Li1 Na3 O5 W1 in P-1 by r²SCAN → bulk modulus B 68 GPa
WZ AlAs, (10-13) surface by r²SCAN+rVV10 → specific surface energy 1.09 J/m^2
O33 Pb27 Rh1 Ti2 in P1 by r²SCAN+rVV10 (remark: the magnetic order is undecided) → largest atomic magnetic moment 0.42 μB, J_s 0.01 T, energy by which FM order is favored over the best competing order 0.0 meV per magnetic atom
Be3 Te4 Zn1 in I-42m by r²SCAN+rVV10 → formation energy per atom -0.47 eV/atom
Ba1 O17 V10 in C2/c by r²SCAN+U → mass per unit volume 5.03 g/cm^3, E_compound − E_competing phases -3 meV atom⁻¹
Mg1 Ni2 Si2 Y1 in P-3m1 by PBEsol → mass per unit volume 5.18 g/cm^3, density of states at the Fermi level 0.52 per eV per atom
Bi1 Pd6 Zr1 in Fm-3m by r²SCAN → mass per unit volume 11.75 g/cm^3, E_compound − E_competing phases 91 meV atom⁻¹, atomization energy per atom 4.53 eV/atom, density of states at the Fermi level 0.51 per eV per atom
okayamalite (Ca₂SiB₂O₇), start: r²SCAN by G₀W₀@r²SCAN → minimum over k of E_c(k) − E_v(k) in r2SCAN-based G0W0 9.24 eV, E_g,dir − E_g (G0W0 on r2SCAN) 0.16 eV
Ag1 Cd15 O8 Te8 in C2 by r²SCAN → mass per unit volume 6.44 g/cm^3, E_compound − E_competing phases 158 meV atom⁻¹, atomization energy per atom 2.60 eV/atom
V3B2 in P4/mbm, interstitial B by r²SCAN → E_bind (single B interstitial) -2.21 eV, relaxation volume of one B interstitial 8.6 Å3, M_tot(host cell + one B atom) − M_tot(host cell) 0.00 μB
Al22 Mg7 O40 in Cm, bromine interstitial by the study of a defect (r²SCAN, against HSE06's band edges) → ΔE_f of the defect at midgap under optimal growth conditions for its formation 7.89 eV, formation energy of the interstitial with the Fermi level at midgap, referenced to the pure element 6.81 eV
Ge2 Te3 in P-31m by HSE06 → computed band gap E_g 1.05 eV
Ba1 Ga4 in I4/mmm by r²SCAN+rVV10 → formation energy per atom -0.53 eV/atom
Na4OBr2 in I4/mmm, (001) surface by r²SCAN+rVV10 → valence band maximum below the vacuum level 4.29 eV
Sr5Au2O8 in I4/mmm by HSE06 → computed band gap E_g 2.99 eV
Ni1 Si64 in R-3m, zinc-for-silicon substitution by the study of a defect (r²SCAN, against HSE06's band edges) → ΔE_f of the defect at midgap under optimal growth conditions for its formation 1.25 eV
Mn1 Sc1 Si2 in Pbam by r²SCAN → mass per unit volume 4.36 g/cm^3, E_compound − E_competing phases 7 meV atom⁻¹, atomization energy per atom 4.74 eV/atom, density of states at the Fermi level 0.29 per eV per atom
Cl7 Rh1 Se2 in P2₁/c, calcium-for-rhodium substitution by r²SCAN+rVV10, against HSE06's band edges → position of the defect's donor level below E_CBM 2.26 eV, E_A − E_V 1.75 eV, distance of the deepest charge transition level from the closer band edge 1.49 eV
LaGa2Al2 in I4/mmm, (114) surface by r²SCAN → work function φ 3.63 eV
Al1 Co2 Pr2 in Immm, (001) surface by r²SCAN → specific surface energy 0.79 J/m^2
Ag6 O8 Te1 in R-3 by r²SCAN → modulus of elasticity in shear 11 GPa, Young's modulus E 30 GPa
Cu3Mn3Te8 in R-3m by r²SCAN+rVV10 → mass per unit volume 6.59 g/cm^3, E_compound − E_competing phases 30 meV atom⁻¹, atomization energy per atom 3.32 eV/atom, density of states at the Fermi level 0.56 per eV per atom
Al2 As2 Ca1 O7 in R32 by the study of doping limits (r²SCAN, against HSE06's band edges) → depth of the n-type pinning level below the bottom of the conduction band 1.66 eV, p-type doping limit above the VBM 1.16 eV
ThPd5Al2 in I4/mmm by r²SCAN → formation energy per atom -0.93 eV/atom
Hf1 Ir1 Ni2 in P4/mmm, face: (1 1 1) by r²SCAN → surface energy γ of the (111) face with its energetically favored termination 2.39 J/m^2, Φ_(111) (most stable termination) 4.70 eV
Ge7 Ru3 in Im-3m, (211) surface by r²SCAN → work function φ 4.57 eV
F1 H1 Mg1 O1 in Pnma by HSE06 → computed smallest valence-to-conduction band separation at the same k-point 6.93 eV
Ag2 Ge1 Hg1 S4 in Pc by r²SCAN+rVV10 → net spin moment 0.00 μ_B/atom
c-HfO₂ by r²SCAN0 → computed band gap E_g 6.54 eV; vs experimental value: HfO2 (phase not stated): band gap = 5.5 eV
La3 O12 Sc5 in Ia-3d by HSE06 → computed smallest valence-to-conduction band separation at the same k-point 5.23 eV, computed SOC-corrected band gap 5.22 eV, mass per unit volume 4.88 g/cm^3, E_compound − E_competing phases 70 meV atom⁻¹
Ca2Ga3 in Fdd2, (101) surface by r²SCAN → specific surface energy 0.89 J/m^2
zinc-blende LiF by HSE06 → computed smallest valence-to-conduction band separation at the same k-point 10.10 eV; vs experimental value: LiF (Fm-3m): band gap = 13.7 eV (single crystal, direct)